First-principles data

A (100) slab of TiSi (ca. 10 Å thick, outermost silicon exchanged for vanadium) was studied in DFT (PBEsol) (remark: doubtful), where its first-neighbor distance from a substitutional site to the film's host atoms equals 2.046 Å.